Computed values

Hf3ZrC4 (space group Pm-3m), (100) slab by RPBE (remark: on the HfC side of (100), N next to Hf, H to C) -> energy of NH3's fragments side by side in RPBE -0.05 eV
ZrZn2In (space group P4/mmm), (111) surface by RPBE (remark: on (111), next to Zn and Zr) -> energy of NH3's fragments side by side in RPBE -0.80 eV
L11 NiCu (space group R-3m), (01-12) slab by RPBE (remark: on (01−12), N next to Ni, H to Cu and Ni) -> energy of NH3's fragments side by side in RPBE -0.32 eV